Computed values

Task: estimate the HSE result for Ge2Bi2Te5 (P1).
Answer: calculated largest energy gap near the Fermi level 0.493 eV and calculated HOMO-LUMO energy gap ΔEHL 0.493 eV

Task: estimate the r²SCAN result for Ba2Cu2SO3 (Fmmm).
Answer: density of states N(E) averaged over approximately EF ± 0.4 eV 0.350 states/eV per atom, GH 40.71 GPa, Hill Young's modulus EH 105.6 GPa, Poisson's ratio from the Hill-averaged bulk and shear moduli 0.297, longitudinal sound velocity vl (polycrystalline) 4.974 km/s and transverse acoustic velocity vT in polycrystalline form 2.674 km/s

Q: What does HSE give for an Au-on-Pd substitution (12-fold site) in PdNi2Ge2 (P1) (substitution level 1/6)?
A: The substitutional energy is 1.3 eV.

Task: estimate the HSE result for the (100) Ba2CrO3F surface (P4/nmm) (5.9 Å slab).
Answer: calculated Eg 2.0 eV

Task: estimate the HSE result for the (110) surface of V2Se3 (P-1) (8.0 Å film) (remark: not the ground state; doubtful: this k-mesh is coarse for a metal).
Answer: ionization energy 5.4 eV

Q: What does r²SCAN give for a neutral Ti-on-In antisite in Ti3InN2 (P63/mmc) (48-atom cell)?
A: The average nearest-neighbor outward relaxation at the defect site is -0.004 Å and the largest displacement of a host atom is 0.036 Å.

Task: estimate the GGA-PBEsol result for RuSbAs (P2_1/c).
Answer: frequency of the lowest Γ-point optical mode (negative values denote imaginary frequencies) 76.27 cm-1

Q: What does GGA-PBEsol give for a W-on-vanadium substitution in Nb6VPd (I4/mmm) (substitution level 1/4)?
A: The density of states N(E) averaged over approximately EF ± 0.4 eV is 0.974 states/eV per atom.

Q: What does rev-vdW-DF2 give for a sheet of CoPtSe4 (C2/m) (2 layers)?
A: The density of states N(E) averaged over approximately EF ± 0.2 eV is 0.645 states/eV per atom.

Task: estimate the r²SCAN result for the (10-10) PbSnSSe surface (R-3m) (4.8 Å slab) (remark: doubtful: a label or description may not fit the structure that was computed).
Answer: ionization energy 5.0 eV

Q: What does r2SCAN+SOC give for a neutral As vacancy defect in Ca2Cu2AsSb (P-6m2) (24 atoms per supercell, pure elements as reference)?
A: The ΔEf is 4.0 eV.

Task: estimate the EAM (force field) result for Ti5TaCo4 (P4/mmm).
Answer: GH 33.70 GPa, Hill Young's modulus EH 92.85 GPa, elastic tensor component C11 130.6 GPa, elastic tensor component C12 119.7 GPa, elastic tensor component C13 125.6 GPa and elastic tensor component C33 148.6 GPa

Task: estimate the GGA-PBEsol result for the (100) CaPt2Ga2 surface (P4/nmm) (6.1 Å slab).
Answer: specific surface energy 1.2 J/m²

Task: estimate the r2SCAN+D3(BJ) result for a neutral Al-on-Mg antisite in CaMgAl4 (F-43m) (48-atom cell) (remark: doubtful).
Answer: density of states N(E) averaged over approximately EF ± 0.4 eV 0.507 states/eV per atom

Task: estimate the HSE result for the (110) WIr2In surface (P4/mmm) (8.1 Å slab) (remark: doubtful: it includes the strain energy of another functional's geometry).
Answer: specific surface energy 2.4 J/m²

Q: What does GGA-PBEsol give for Ga4P3Bi (P-43m)?
A: The cell volume per atom is 23 Å³ per atom.

Q: What does HISS give for the (11-20) surface of Zr2GaC (R3m) (8.2 Å film)?
A: The work function is 2.7 eV.

Task: estimate the GGA-PBEsol result for Ba3Au8Sn3 (C2/m).
Answer: enthalpy of formation -0.6 eV/atom

Task: estimate the HSE result for the (010) Ag5Cu4 surface (Fmmm) (6.1 Å slab) (remark: doubtful: it includes the strain energy of another functional's geometry).
Answer: specific surface energy 1.0 J/m²

Q: What does r²SCAN give for a Ta-on-Pb substitution in tetragonal PbTiO3 (substitution level 1/8)?
A: The length of lattice vector a is 3.906 Å, the unit cell dimension c is 4.287 Å and the lattice volume change on a per-atom basis is -1.269 %.

Task: estimate the r2SCAN+rVV10 result for CdI2-type ZrTe2.
Answer: length of lattice vector a 3.984 Å and unit cell dimension c 6.743 Å
In experiments on it, a = 3.95, c = 6.63 Å (octahedral coordination).

Q: What does rVV10 give for ScSeCl (Pmmn)?
A: The enthalpy of formation is -2.0 eV/atom.

Task: estimate the GGA-PBEsol result for the (100) Pt2GeSi surface (Pmma) (4.9 Å slab).
Answer: density of states N(E) averaged over approximately EF ± 0.2 eV 0.187 states/eV per atom

Q: What does r2SCAN+rVV10 give for a vanadium-on-W substitution in a sheet of Ag2WSe4 (substitution level 1/4) (remark: doubtful)?
A: The total magnetic moment per cell is 0.500 Bohr magnetons and the max. atomic spin moment ms is 0.050 Bohr magnetons.